magnesium oxide (MgO) was studied in r2SCAN meta-GGA, where its mass density equals 3.60 g/cm^3 and its E$_{coh}$ per atom equals 5.25 eV per atom. Experiment gives it a density of 3.58 g/cm³ (magnesia) and a cohesive energy of 1000 kJ/mol.